PW6B95-D3(BJ)//ωB97X-D3(BJ) run on reactant complex of the gas-phase oxidative addition Rh(MeCp) + CH3OH → RhH(CH3O)(MeCp), spin multiplicity 3 (remark: not checked against measurements) finished: ΔH_298 with respect to the isolated reactants = -58.1 kJ mol⁻¹
PBE0-D3(BJ)//ωB97X-D3(BJ) run on product complex of the gas-phase silylation TaCp(CO)4 + SiH4 → Ta(SiH3)(CO)4 + CpH, in the singlet electronic state (remark: not checked against measurements) finished: ΔH_298 with respect to the isolated reactants = 95.5 kJ mol⁻¹
ωB97M-V//ωB97X-D3(BJ) run on the product complex of the gas-phase ligand exchange Ni(CH2CHCH2)Cp + SiCl4 → NiCpCl + SiCl3CH2CHCH2, singlet (remark: not checked against measurements) finished: ΔH_298 with respect to the isolated reactants = -32.8 kJ mol⁻¹
ωB97M-V//ωB97X-D3(BJ) run on post-reactive complex in the gas-phase reaction of HfF4 with HBr to give HfBrF3 and HF, in the singlet electronic state (remark: not checked against measurements) finished: ΔH_298 with respect to the isolated reactants = -13.9 kJ mol⁻¹